Computed values

TiNb3C4 (space group Cmmm); r2SCAN; atomic volume: 11 Å³ per atom